Computed values

r²SCAN gives Sc2Co12Si7 (space group P-6) a mean Bader effective charge Q_B of Sc of 1.65 e, a mean Bader effective charge Q_B of Co of -0.44 e and a mean Bader effective charge Q_B of Si of 0.29 e.